Within r2SCAN+rVV10, 1L-SnS (SnS-type) (under +2% uniaxial strain along the armchair direction, zigzag lattice constant fixed, relaxed from a polar initial structure) (remark: not checked against measurements) is found to have an armchair-direction 2D stress (positive in tension) of 0.28 N/m and a 2D stress σ along the zigzag direction (σ > 0 for tension) of 0.32 N/m.
Within r2SCAN-D4//ωB97X-D3(BJ), the gas-phase dissociative ionization e⁻ + CuH(hfac) → CuH⁺ + hfac + 2 e⁻ (hfac: hexafluoroacetylacetonato) (remark: not checked against measurements) is found to have a thermochemical reaction threshold ΔE(0 K) of 12.58 eV.
Within LAK on r2SCAN geometries, an In atom (bonded to 6 O; 3.87 Å from the defect) at interstitial H (charge +1; as a hydroxyl; nearest metals Zn at 2.3 Å, Ga at 2.4 Å, Zn at 2.7 Å, In at 2.8 Å and Ga at 2.9 Å) in amorphous InGaZnO_x (In/Ga/Zn molar ratio 3/1/2) (remark: such values missed their lab check, which had only other elements; a learned potential made the glass) is found to have a ¹¹⁵In quadrupolar coupling constant C_Q of -224 MHz.
An O atom (neighbours Ga at 1.83 Å (which has 4 O), Zn at 1.90 Å (4 O), Zn at 1.92 Å (5 O); 2.51 Å from the defect) at interstitial H (charge 0; as H on metal; nearest metals Zn at 1.8 Å, Zn at 1.8 Å, Zn at 2.5 Å, Zn at 2.6 Å and Ga at 2.8 Å) in low-density a-InGaZnO4 model with ρ = 5.53 g·cm⁻³ was studied in LAK on r2SCAN geometries (remark: a learned potential made the glass; the structure isn't a minimum in HSE06; this form is never the stable one in HSE06), where its one-third of the trace of the ¹⁷O hyperfine tensor equals -17.5 MHz, its smallest-magnitude principal component of the oxygen-17 hyperfine interaction equals -5.4 MHz, its oxygen-17 principal hyperfine parameter A of intermediate magnitude equals -5.6 MHz and its largest-magnitude principal value of the ¹⁷O hyperfine tensor equals -41.7 MHz.
the Σ19 (532)[-111] symmetric tilt grain boundary in CsCl-type RuAl was studied in PBEsol + Landauer transport (remark: the same calculation in r2SCAN missed its lab check on pure metals' clean boundaries), where its ASR (area-specific resistance) equals 0.807 fΩ m², its electron reflection coefficient R (mean) equals 52.5 % and its Landauer conductance per unit area equals 0.6505 ×10¹⁵ S/m².
the elementary step CCHCHC* + O* → CCHCC* + OH* on Rh(211) was studied in harmonic transition-state theory on r2SCAN+rVV10//rev-vdW-DF2 (remark: the same calculation in rev-vdW-DF2 missed its lab check on barriers; the barrier may be too low, as DFT didn't follow the whole path; the slab's lower magnetic state isn't used), where its log10 k_fwd (s⁻¹ per site, unit coverages) at 200 °C equals -4.2, its log10 k_fwd (s⁻¹ per site, unit coverages) at 300 °C equals -1.1, its log10 k_fwd (s⁻¹ per site, unit coverages) at 400 °C equals 1.0 and its log10 of the reverse reaction rate per site in s⁻¹ at unit coverages and 300 °C equals 1.5.
dissociative electron capture by gaseous BH2(OH) to give BH(OH) + H⁻ was studied in B2GP-PLYP-D3(BJ)//ωB97X-D3(BJ) (remark: not checked against measurements), where its thermochemical reaction threshold ΔE(0 K) equals 3.84 eV.
wurtzite GaN doped with 8.33% Sc on the cation sites ((0001) monodomain film, in-plane biaxial strain -3%, a single quasi-random Ga44Sc4N48 configuration) was studied in r2SCAN+rVV10, where its frozen-ion piezoelectric constant e33 equals -1.00 C/m2, its internal-strain term of e33 equals 1.51 C/m2 and its elastic stiffness coefficient C33, clamped-ion contribution equals 489 GPa.
Within r2SCAN meta-GGA, aluminum diffusion along the coincidence-site-lattice interface between copper (111) and nitrogen-terminated TiN(111) (coincidence-site match of 4:3 surface cells, θ = 30°, TiN strain -2.4%, -2.4%) (remark: this method missed its lab check; an idealized interface) is found to have an energy of substitutional Al above the most favourable Al configuration there of 0.00 eV and an energy of the Al_Cu–V_Cu pair relative to the most stable Al state there of 0.11 eV.
the reaction Ru(dmbd)(CO)3* → Ru(CH3C(CH)C(CH2)CH3)(CO)3* + H* on Ru(0001) precovered with 10.1 H per nm² (1.59 nm² cell, dmbd: 2,3-dimethylbutadiene) was studied in harmonic transition-state theory on RPBE//rev-vdW-DF2 (remark: the search may have missed a lower arrangement of the layer; may be too fast, as any rise to the separated fragments isn't counted), where its log₁₀ of the forward rate constant k_f (s⁻¹) at 200 °C equals 7.8, its log₁₀ of the forward rate constant k_f (s⁻¹) at 300 °C equals 8.8, its log₁₀ of the forward rate constant k_f (s⁻¹) at 400 °C equals 9.5 and its log₁₀ of the reaction probability per gas-surface collision at 300 °C, without blocking by the layer equals -9.1.
An Al vacancy (V_Al) in sapphire (Al2O3) (total magnetic moment 1 μB for q = -2 and 0 μB for q = -3) was studied in r2SCAN meta-GGA (remark: less sure for a partly filled level; such energies were too low in their lab check), where its vertical emission energy for radiative capture of an electron by the defect in charge state -2 equals 5.28 eV, its vertical photoionization energy for electron emission from charge state -3 equals 6.42 eV, its vertical PL energy, valence band hole captured by the defect at q = -3 equals 0.73 eV and its vertical optical ionization energy, hole to the valence band, initial charge state -2 equals 1.87 eV.
F on O's site next to interstitial H in HfZrO4 (Pc) (polar orthorhombic phase, Hf and Zr in alternate (001) planes, charge 0, on the O site with 2 Zr at 2.04 to 2.16 Å and 1 Hf at 2.13 Å) was studied in r2SCAN meta-GGA, where its Q_Zr (Bader, single atom at r = 2.1 Å from the defect centre) equals 2.60 e, its Q_Zr (Bader, single atom at r = 2.2 Å from the defect centre) equals 2.68 e, its Q_O (Bader, single atom at r = 2.4 Å from the defect centre) equals -1.35 e, its Q_Hf (Bader, single atom at r = 2.5 Å from the defect centre) equals 2.66 e, its mean Bader charge on 2 O atoms at 2.7 Å from the defect centre equals -1.31 e and its mean Bader charge on 2 O atoms at 2.8 Å from the defect centre equals -1.32 e.